At the r²SCAN+SOC level, C16H11N3O2 (P-1) shows a VB spin splitting of 0.00 meV, a linear-in-k valence-band spin-splitting parameter of 0.00 eV Å, a spin splitting Δ_CB of 0.00 meV and a coefficient α of the linear-in-k spin splitting in the conduction band of 0.00 eV Å. At the r²SCAN+SOC level, Ba2BN2Br (R-3m) shows a VB spin splitting of 0.00 meV, a linear-in-k valence-band spin-splitting parameter of 0.00 eV Å, a spin splitting Δ_CB of 0.00 meV and a coefficient α of the linear-in-k spin splitting in the conduction band of 0.00 eV Å. At the r²SCAN+SOC level, CaMgTi2O6 (C2/c) shows a VB spin splitting of 0.00 meV, a linear-in-k valence-band spin-splitting parameter of 0.00 eV Å, a spin splitting Δ_CB of 0.00 meV and a coefficient α of the linear-in-k spin splitting in the conduction band of 0.00 eV Å. At the r²SCAN+SOC level, Rb2BrClF8 (Immm) shows a VB spin splitting of 0.00 meV, a linear-in-k valence-band spin-splitting parameter of 0.00 eV Å, a spin splitting Δ_CB of 0.00 meV and a coefficient α of the linear-in-k spin splitting in the conduction band of 0.00 eV Å. At the r²SCAN+SOC level, Ba4Pb2Zn4B14O31 (P1) shows a VB spin splitting of 0.00 meV, a linear-in-k valence-band spin-splitting parameter of 0.06 eV Å and a spin splitting Δ_CB of 66 meV. According to r²SCAN+SOC, Na4Be3O5 (C2/c) has a VB spin splitting of 0.00 meV, a linear-in-k valence-band spin-splitting parameter of 0.00 eV Å, a spin splitting Δ_CB of 0.00 meV and a coefficient α of the linear-in-k spin splitting in the conduction band of 0.00 eV Å. At the r²SCAN+SOC level, Na2LiZnCl5 (Cmc2_1) shows a VB spin splitting of 0.00 meV and a spin splitting Δ_CB of 0.00 meV. At the r²SCAN+SOC level, CaThCl6 (R-3) shows a VB spin splitting of 0.00 meV, a linear-in-k valence-band spin-splitting parameter of 0.00 eV Å, a spin splitting Δ_CB of 0.00 meV and a coefficient α of the linear-in-k spin splitting in the conduction band of 0.00 eV Å. According to r²SCAN+SOC, K3TaPoSe3 (R3m) has a VB spin splitting of 0.00 meV, a spin splitting Δ_CB of 3 meV and a coefficient α of the linear-in-k spin splitting in the conduction band of 0.08 eV Å. According to r²SCAN+SOC, NaBiPd2F8 (I422) has a VB spin splitting of 0.00 meV, a spin splitting Δ_CB of 22 meV and a coefficient α of the linear-in-k spin splitting in the conduction band of 0.21 eV Å. At the r²SCAN+SOC level, Li2US4 (Imma) shows a VB spin splitting of 0.00 meV, a linear-in-k valence-band spin-splitting parameter of 0.00 eV Å, a spin splitting Δ_CB of 0.00 meV and a coefficient α of the linear-in-k spin splitting in the conduction band of 0.00 eV Å. According to r²SCAN+SOC, CsRbGeCl4 (I4mm) has a VB spin splitting of 0.00 meV, a linear-in-k valence-band spin-splitting parameter of 0.09 eV Å, a spin splitting Δ_CB of 0.00 meV and a coefficient α of the linear-in-k spin splitting in the conduction band of 0.17 eV Å. According to r²SCAN+SOC, Cs2CeAs2O6 (C2/m) has a VB spin splitting of 0.00 meV, a linear-in-k valence-band spin-splitting parameter of 0.00 eV Å, a spin splitting Δ_CB of 0.00 meV and a coefficient α of the linear-in-k spin splitting in the conduction band of 0.00 eV Å. At the r²SCAN+SOC level, Pt5In2S6 (P2_1/c) shows a VB spin splitting of 0.00 meV, a linear-in-k valence-band spin-splitting parameter of 0.00 eV Å, a spin splitting Δ_CB of 0.00 meV and a coefficient α of the linear-in-k spin splitting in the conduction band of 0.00 eV Å. According to r²SCAN+SOC, FrKI2 (R-3m) has a VB spin splitting of 0.00 meV, a linear-in-k valence-band spin-splitting parameter of 0.00 eV Å, a spin splitting Δ_CB of 0.00 meV and a coefficient α of the linear-in-k spin splitting in the conduction band of 0.00 eV Å. According to r²SCAN+SOC, Fr2KLuCl6 (Fm-3m) has a VB spin splitting of 0.00 meV, a linear-in-k valence-band spin-splitting parameter of 0.00 eV Å, a spin splitting Δ_CB of 0.00 meV and a coefficient α of the linear-in-k spin splitting in the conduction band of 0.00 eV Å. At the r²SCAN+SOC level, AgC6F5 (Cmcm) shows a VB spin splitting of 0.00 meV, a linear-in-k valence-band spin-splitting parameter of 0.00 eV Å, a spin splitting Δ_CB of 0.00 meV and a coefficient α of the linear-in-k spin splitting in the conduction band of 0.00 eV Å. According to r²SCAN+SOC, NaZn4AsP2 (R-3m) has a VB spin splitting of 0.00 meV, a linear-in-k valence-band spin-splitting parameter of 0.00 eV Å, a spin splitting Δ_CB of 0.00 meV and a coefficient α of the linear-in-k spin splitting in the conduction band of 0.00 eV Å. At the r²SCAN+SOC level, YScW2N6 (C2/c) shows a VB spin splitting of 0.00 meV, a linear-in-k valence-band spin-splitting parameter of 0.00 eV Å, a spin splitting Δ_CB of 0.00 meV and a coefficient α of the linear-in-k spin splitting in the conduction band of 0.00 eV Å. At the r²SCAN+SOC level, Cd2InPaO6 (R3) shows a VB spin splitting of 22 meV, a linear-in-k valence-band spin-splitting parameter of 0.19 eV Å and a spin splitting Δ_CB of 0.00 meV. At the r²SCAN+SOC level, BaCO3 (R3m) shows a VB spin splitting of 0.00 meV and a spin splitting Δ_CB of 0.00 meV. According to r²SCAN+SOC, Cs2Ce2CdS6 (C2/m) has a VB spin splitting of 0.00 meV, a linear-in-k valence-band spin-splitting parameter of 0.00 eV Å, a spin splitting Δ_CB of 0.00 meV and a coefficient α of the linear-in-k spin splitting in the conduction band of 0.00 eV Å. According to r²SCAN+SOC, C11H9Cl2N3O4 (P-1) has a VB spin splitting of 0.00 meV, a linear-in-k valence-band spin-splitting parameter of 0.00 eV Å, a spin splitting Δ_CB of 0.00 meV and a coefficient α of the linear-in-k spin splitting in the conduction band of 0.00 eV Å. At the r²SCAN+SOC level, Cs2Ni3S4 (P6_3/mmc) shows a VB spin splitting of 0.00 meV, a linear-in-k valence-band spin-splitting parameter of 0.00 eV Å, a spin splitting Δ_CB of 0.00 meV and a coefficient α of the linear-in-k spin splitting in the conduction band of 0.00 eV Å.